Computed values

We ran r2SCAN+D3(BJ) on Sn7Si [No. 156] and found that its computed VBM–CBM gap is 0.00 eV.
When SnGeSe2 [No. 166] (+2.4% biaxial strain parallel to (0001)) is calculated with HSE06 hybrid DFT, the computed VBM–CBM gap is 0.00 eV.
We ran HSE06@PBE on GaBP2 [No. 160] (+1.6% biaxial strain parallel to (0001)) and found that its computed VBM–CBM gap is 1.39 eV.
We ran GGA-PBEsol on KBe2BO3F2 [R32] (at 5 GPa) and found that its computed VBM–CBM gap is 7.12 eV.